{"compound": "Na3Mn2Br8", "space_group": "C2/m, monoclinic", "method": "HSE06", "computed energy band gap [eV]": 0.00}
{"compound": "FeNi5Al4", "space_group": "P4/mmm", "method": "r2SCAN", "computed energy band gap [eV]": 0.00}
{"compound": "Ag4PdF5", "space_group": "I4/m, tetragonal", "method": "HSE06", "computed energy band gap [eV]": 0.00}
{"compound": "Ga2Te2S", "space_group": "Imm2, orthorhombic", "method": "HSE06", "computed energy band gap [eV]": 2.24}
{"compound": "Cd3Tl2Sb3", "space_group": "C2/m, monoclinic", "method": "HSE06", "computed energy band gap [eV]": 0.40}
{"compound": "ZrTi5Ir6", "space_group": "Immm, orthorhombic", "method": "r2SCAN", "computed energy band gap [eV]": 0.00}
{"compound": "NaCu3Te2", "space_group": "R-3m, rhombohedral", "method": "HSE06", "computed energy band gap [eV]": 1.04}
{"compound": "YTaN2", "space_group": "Pnma", "method": "HSE06", "computed energy band gap [eV]": 0.00}
{"compound": "AuRhSe2", "space_group": "R-3m, rhombohedral", "method": "HSE06", "computed energy band gap [eV]": 0.84}
{"compound": "Ba2MgZn3Al4", "space_group": "P-4m2, tetragonal", "method": "r2SCAN", "computed energy band gap [eV]": 0.00}
{"compound": "Sc2Fe3Rh", "space_group": "P63/mmc", "method": "r2SCAN", "computed energy band gap [eV]": 0.00}
{"compound": "Na2AgAuTe2", "space_group": "P-6m2", "method": "HSE06", "computed energy band gap [eV]": 0.00}